First-principles data

calcium diiodide (space group P4<sub>2</sub>/mnm, no. 136) / GGA-PBEsol / calculated E<sub>g</sub>: 3.22 eV; vs experiment: CaI2 (P-3m1): band gap = 6.0 eV
ordered SrS<sub>0.25</sub>Se<sub>0.75</sub> (space group Pmmm, no. 47), in the Ba<sub>4</sub>SSe<sub>3</sub> lattice / DD-r²SCANH / calculated E<sub>g</sub>: 4.12 eV
Au<sub>2</sub>Cd<sub>2</sub>La (space group I4/mmm, no. 139) / HSE / calculated E<sub>g</sub>: 0.00 eV
Ag<sub>2</sub>MgS<sub>4</sub>Sn (space group I-42m, no. 121), in the MgAg<sub>2</sub>SnSe<sub>4</sub> lattice / GGA-PBEsol / calculated E<sub>g</sub>: 0.28 eV